Computed values

With MS2, we obtain for Y<sub>2</sub>VAsO<sub>8</sub> (I-4m2) a volume of 13.3 Å³ per atom.

Calculations on Ti4PdCu (P2/m) with MACE-MPA-0 (machine-learned potential) yield a volume of 15.7 Å³ per atom.

With DFT-r2SCAN, we obtain for Ag<sub>2</sub>SiS<sub>3</sub> (P2<sub>1</sub>/c) a volume of 21.4 Å³ per atom.

Calculations on Cu4La3SbO4S2Se2 (I4mm) with SevenNet-l3i5+D3(BJ) (machine-learned potential) yield a volume of 16.6 Å³ per atom.